Computed values

- Cu2Pt7 [P-31m, No. 162]: LDA density of electronic states g(E) within roughly 0.4 eV on either side of the Fermi level 1.104 states/eV per atom
- GaPdF6 [P-1, No. 2], neutral F monovacancy (site 2 of 3), 32 atoms/cell: GGA-PBEsol density of electronic states g(E) within roughly 0.4 eV on either side of the Fermi level 0.421 states/eV per atom
- Ni2TiHfGe4 [P4mm, No. 99]: GAM density of electronic states g(E) within roughly 0.4 eV on either side of the Fermi level 0.673 states/eV per atom
- YNi12 [I4/mmm], neutral H interstitial, 26-atom cell: r²SCAN density of electronic states g(E) within roughly 0.4 eV on either side of the Fermi level 1.124 states/eV per atom, spin polarization around the Fermi energy -69.04 %, total magnetic moment per cell 13.54 Bohr magnetons, largest atomic spin magnetic moment 0.718 Bohr magnetons
- Nb4Ta [I4/m, No. 87]: GGA-PBEsol density of electronic states g(E) within roughly 0.4 eV on either side of the Fermi level 1.380 states/eV per atom
- tantalum nitride [P63/mmc, No. 194]: GGA-PBEsol density of electronic states g(E) within roughly 0.4 eV on either side of the Fermi level 0.178 states/eV per atom
- MnCu2AgSe4 [I-42m, No. 121]: r²SCAN density of electronic states g(E) within roughly 0.4 eV on either side of the Fermi level 0.538 states/eV per atom, spin polarization around the Fermi energy 41.93 %, largest atomic spin magnetic moment 3.302 Bohr magnetons
- Sn4AuAg5Sb4 [P-1, No. 2]: GGA-PBEsol density of electronic states g(E) within roughly 0.4 eV on either side of the Fermi level 0.418 states/eV per atom